Calculated properties

| crystal | space group | functional | energy of formation [eV/atom] |
|---|---|---|---|
| LiGeSiN₃ | Cc, no. 9 | GGA-PBE | -0.7 |
| MnSiTeO6 | P312 | r2SCAN+U | -2.0 |
| Sn₄Mn₂Li₇O₁₄ | C2, no. 5 | r2SCAN+U | -2.1 |
| Cr₂TlSbO₆ | R3̄, no. 148 | r2SCAN+rVV10 | -1.9 |
| Ti2CN | P63/mmc | r²SCAN | -1.4 |
| MoP₄ (molybdenum tetraphosphide) | C2/c, no. 15 | r²SCAN | -0.4 |
| Hf2Nb2S5 | P3m1 | r2SCAN+rVV10 | -1.5 |
| Zn₄RbSbAs₂ | P4/mmm, no. 123 | r²SCAN | -0.3 |
| RuCsSe₂ | Fddd, no. 70 | r²SCAN | -0.7 |
| TcCrNaO₄ | Cmc2₁, no. 36 | r2SCAN+U | -2.0 |
| K2Ti5O8N2 | C2/m | r2SCAN+rVV10 | -2.8 |
| Bi₃Pt₃Cs | P3̄m1, no. 164 | r2SCAN+rVV10 | 0.0 |